crystal & case & method & remark & result \\
\hline
free-standing cubic (P$\bar{4}$3m) ZrO$_{2}$(111) slab with 5 cation layers & in-plane lattice relaxed, with areas as cut, bare, held to its symmetry & r²SCAN+rVV10 & not checked against measurements; keeps its phase only while its symmetry is held & layer-averaged bond length for cation layer 1 (layer 1 at the face with the higher vacuum level) 2.171 Å; layer-averaged bond length for cation layer 2 (layer 1 at the face with the higher vacuum level) 2.167 Å; layer-averaged bond length for cation layer 3 (layer 1 at the face with the higher vacuum level) 2.169 Å; layer-averaged bond length for cation layer 4 (layer 1 at the face with the higher vacuum level) 2.170 Å; layer-averaged bond length for cation layer 5 (layer 1 at the face with the higher vacuum level) 2.175 Å \\
substrate-free Hf$_{0.5}$Zr$_{0.5}$O$_{2}$ film 6 cation layers thick, cut parallel to the (010) plane of the monoclinic P21/c crystal & plane-by-plane Hf/Zr alternation, 1 × (3 O exchanged for 2 N) per surface, cell area 27 Å² & r²SCAN+rVV10 & not checked against measurements & layer-averaged bond length for cation layer 1 (layer 1 at the face with the higher vacuum level) 2.062 Å; layer-averaged bond length for cation layer 2 (layer 1 at the face with the higher vacuum level) 2.142 Å; layer-averaged bond length for cation layer 3 (layer 1 at the face with the higher vacuum level) 2.133 Å; layer-averaged bond length for cation layer 4 (layer 1 at the face with the higher vacuum level) 2.135 Å; layer-averaged bond length for cation layer 5 (layer 1 at the face with the higher vacuum level) 2.178 Å; layer-averaged bond length for cation layer 6 (layer 1 at the face with the higher vacuum level) 2.046 Å \\
freestanding (010)-oriented HfO$_{2}$ thin film 6 cation layers thick, cut from the ferroelectric orthorhombic Pca2_1 phase & polar c axis, coverage of 3 H$_{2}$O per 26 Å² on each face & r²SCAN+rVV10 & not checked against measurements; some molecules are loosely bound and turn easily; sensitive to the arrangement of H & layer-averaged bond length for cation layer 1 (layer 1 at the face with the higher vacuum level) 2.125 Å; layer-averaged bond length for cation layer 2 (layer 1 at the face with the higher vacuum level) 2.131 Å; layer-averaged bond length for cation layer 3 (layer 1 at the face with the higher vacuum level) 2.132 Å; layer-averaged bond length for cation layer 4 (layer 1 at the face with the higher vacuum level) 2.133 Å; layer-averaged bond length for cation layer 5 (layer 1 at the face with the higher vacuum level) 2.131 Å; layer-averaged bond length for cation layer 6 (layer 1 at the face with the higher vacuum level) 2.125 Å \\